Calculated properties

amorphous indium-zinc oxide (2:1 In:Zn), In atom (bonded to 5 O; 3.74 Å from the defect) at an O vacancy holding one H (charge +1; as H on metal; the missing O was bonded to 4 In; nearest metals In at 1.9 Å, In at 2.4 Å, In at 2.4 Å, In at 2.8 Å and Zn at 3.5 Å) | HSE06 on r²SCAN geometries (remark: such values missed their lab check, which had only other elements; a learned potential made the glass) | ¹¹⁵In nuclear quadrupole coupling constant (C_Q): 324 MHz
Mg on In's site near the interface of amorphous HfO2 on amorphous In3GaZn2O8, 1.1 Å into the amorphous In3GaZn2O8 from interface 2, at a site bonded to 6 O | DFT-HSE06 (remark: one site in one model; a metastable level; not converged with the cell's size; this method missed its lab check; includes rebonding) | Franck–Condon (vertical) transition level from charge 0 to -1, above E$_{v}$ of a-In$_{3}$GaZn$_{2}$O$_{8}$: 2.70 eV | reorganisation energy released in charge state -1 after vertical charge transition from 0: 1.68 eV | ΔQ (0/-1): 16.6 amu^½ Å
Zn$_{2}$SnO$_{4}$ (P$_{4122}$) doped with H on 1.56% of the O sites (7.7×10²⁰ cm⁻³), periodic array of neutral dopants, site beside 3 Zn and 1 Sn, at the undoped r2SCAN lattice, site symmetry 1, no spin-orbit coupling | LAK on r²SCAN geometries (remark: not checked against measurements) | E$_{F}$ relative to the CB edge (undoped host, equal number of excess electrons, jellium countercharge): 0.947 eV
amorphous Ga-Sn oxide (Ga:Sn = 1:1) | DFT-HSE06 (remark: a learned potential made the glass; not checked against measurements) | share of the highest filled state on Ga: 3 % | share of the highest filled state on Sn: 2 % | share of the highest filled state on O: 96 %
monoclinic ZrO$_{2}$ (P2$_{1}$/c), defect pair of a N dopant on an O site and an Al dopant on a Zr site, charge +1, spin 1/2, on the O site with 3 Zr at a mean 2.09 Å, about C1 symmetry, nucleus: Al with 4 O at 1.79 to 2.08 Å and 1 N at 1.93 Å, part of the defect, 1.93 Å from the atom with the most spin | r²SCAN on HSE06 geometries (remark: this charge is never the stable one; the isotropic part lacks core polarization) | a$_{iso}$(²⁷Al): -30.2 MHz | axial part b of the aluminum-27 hyperfine interaction (A∥ = A$_{iso}$ + 2b): 0.61 MHz
wurtzite ZnO with Sc on 8.33% of the cation sites and compensating vacancies on 4.17% of the cation sites, stress-free, one quasi-random Zn42Sc4O48 cell | DFT-HSE06 (remark: not checked against measurements; functionals disagree widely) | squared thickness-mode coupling factor k_t²: 33.3 %
bare GaN(10$\bar{1}$0) surface, ordered monolayer of the carboxylic acid C12H25NO2 (R-COOH → RCOO* + H*, R = 11-aminoundecyl, H* on a surface anion), 2.43 molecules per nm², 2 per cell | BEEF-vdW on rev-vdW-DF2 geometries (remark: this kind of calculation missed its lab check; such changes were mostly too negative) | ΔΦ (vacuum level shift, no band bending): -1.16 eV
amorphous indium-zinc oxide (1:2 In:Zn), Zn atom (bonded to 4 O; 3.58 Å from the defect) at an O vacancy (charge 0; the missing O was bonded to 2 In and 1 Zn; nearest metals Zn at 1.6 Å, In at 1.7 Å, In at 1.8 Å, In at 3.3 Å and Zn at 3.6 Å) | HSE06 on r²SCAN geometries (remark: such values missed their lab check; a learned potential made the glass) | ⁶⁷Zn NQCC (C_Q): -18.9 MHz
amorphous indium-zinc oxide (5:1 In:Zn), In atom (bonded to 6 O; 3.99 Å from the defect) at an O vacancy holding one H (charge -1; as H on metal; the missing O was bonded to 4 In; nearest metals In at 1.9 Å, In at 2.0 Å, In at 2.3 Å, In at 2.9 Å and Zn at 3.7 Å) | HSE06 on r²SCAN geometries (remark: such values missed their lab check, which had only other elements; a learned potential made the glass; it may ionize in a larger cell; metals trap two of the electrons, and in HSE06 such forms are almost never as stable as charge +1) | ¹¹⁵In nuclear quadrupole coupling constant (C_Q): 118 MHz
AlH(CH$_{3}$)/RuAl(100) (Al-terminated) with 2.5 EtCp/nm² preadsorbed, 1.61 nm² cell | rev-vdW-DF2 (remark: this method missed its lab check on clean surfaces; the layer rearranges into a higher form than its reference, and a lower one may exist; the search may have missed a lower arrangement of the layer) | formation energy from bulk Al and gaseous CH$_{4}$: 0.36 eV
gaseous HfF(NMe2)2, name: bis(dimethylamido)fluorohafnium | binary-encounter-Bethe (BEB) theory on G0W0 levels//ωB97X-D3(BJ) (remark: not checked against measurements) | total electron-impact ionization cross section at 50 eV: 22.1 Å² | total electron-impact ionization cross section at 70 eV: 23.4 Å² | total electron-impact ionization cross section at 100 eV: 22.8 Å² | total electron-impact ionization cross section at 200 eV: 18.3 Å² | total electron-impact ionization cross section at 500 eV: 10.8 Å² | total electron-impact ionization cross section at 1000 eV: 6.57 Å²
Si-O scission of Si(CH$_{2}$OH)(OH)$_{2}$-OSiH$_{3}$ by H2O aided by H$_{3}$PO$_{4}$ in water, modelling a low-k film or a silane-derived monolayer, 3 further explicit waters, etchant at 1 mol/L, an alternative to the lowest path found, associative path | ωB97M-V/C-PCM//B3LYP-D4 (remark: this method missed its lab check; a structure keeps a stray imaginary mode) | maximum Gibbs energy rise from the reactants or any minimum to a later transition state at 25 °C: 80.3 kJ mol⁻¹
reaction AlCl* → Al* + Cl* on Al/Rh-terminated RhAl(110) precovered with 4.9 AlCl per nm², 1.01 nm² cell | harmonic transition-state theory on r²SCAN+rVV10//rev-vdW-DF2 (remark: the same calculation in rev-vdW-DF2 missed its lab check on clean surfaces' barriers; the barrier may be too high, as the path starts above the reactants' lowest state; any barrier to entering the layer is left out) | common logarithm of the reaction probability per surface collision from the gas phase at 300 °C, layer blocking not included: 0.0
cubic La2O3 (Ia-3), As on La's site, on the 8a site with 6 O neighbours at a mean 2.45 Å | r²SCAN with HSE06 band edges (remark: r2SCAN misplaces the host's 4f levels; the host's gap may be too narrow) | ε(2+/0) − E$_{v}$: 1.93 eV | E$_{c}$ − ε(2+/0): 3.00 eV
inward N transport at the C54-TiSi$_{2}$(131) surface terminated by both Si and Ti, axes a < b < c, 1.4 N atoms/nm², from its most stable site on the surface to that up to 2.15 Å deep | BEEF-vdW on rescaled rev-vdW-DF2 geometries (remark: not checked against measurements) | effective barrier for the overall process, ZPE not included: 1.48 eV
step HCl* → Cl* + H* on the Si-terminated IrSi(011) surface, axes b < a < c, with a P precoverage of 10.2 nm⁻², 1.57 nm² cell | harmonic transition-state theory on r²SCAN+rVV10//rev-vdW-DF2 (remark: the same calculation in rev-vdW-DF2 missed its lab check on clean surfaces' barriers; the surface itself rearranges) | decadic logarithm of the forward rate coefficient in s⁻¹ at 200 °C: 6.5 | decadic logarithm of the forward rate coefficient in s⁻¹ at 300 °C: 7.5 | decadic logarithm of the forward rate coefficient in s⁻¹ at 400 °C: 8.2 | log10 of the reaction probability per gas-surface collision at 300 °C: -4.6